Computed values

(0001)-oriented wurtzite Al0.67Sc0.33N between shorted (111)-oriented platinum electrodes, 8 cation planes thick, ordered alloy with zigzag chains of the rarer cation, fcc Pt strained to fit the film, abrupt single-domain model, with Hf in place of all the outermost cations at its top interface, polarized away from the top interface, planes counted from the interface that the polarization points away from | r2SCAN+rVV10 (remark: not checked against measurements) | out-of-plane polar off-centering of cations relative to anions in cation plane 7 0.48 Å | out-of-plane polar off-centering of cations relative to anions in cation plane 8 0.53 Å
FE PbZr0.5Ti0.5O3 (tetragonal, P4mm, (001) orientation) contacted on both sides by TiC(001) electrodes shorted together, 16 cation planes thick, ending in (Zr,Ti)O2 below and PbO above, ordered alloy, rock-salt TiC strained to fit the film, abrupt single-domain model, polarized toward the top interface, planes counted from the interface that the polarization points away from | r2SCAN+rVV10 (remark: not checked against measurements; the electrode is strained by up to 7.7%) | out-of-plane polar off-centering of cations relative to anions in cation plane 7 0.32 Å | out-of-plane polar off-centering of cations relative to anions in cation plane 8 0.42 Å | out-of-plane polar off-centering of cations relative to anions in cation plane 9 0.32 Å | out-of-plane polar off-centering of cations relative to anions in cation plane 10 0.42 Å | out-of-plane polar off-centering of cations relative to anions in cation plane 11 0.32 Å | out-of-plane polar off-centering of cations relative to anions in cation plane 12 0.42 Å
wurtzite-type ZnO(0001) layer contacted on both sides by grounded MoSi2(110) electrodes, 8 cation planes thick, tetragonal MoSi2 strained to fit the film, abrupt single-domain model, planes counted from the interface that the polarization points away from | r2SCAN+rVV10 (remark: not checked against measurements; the electrode is strained by up to 5.6%) | out-of-plane polar off-centering of cations relative to anions in cation plane 7 0.64 Å | out-of-plane polar off-centering of cations relative to anions in cation plane 8 0.71 Å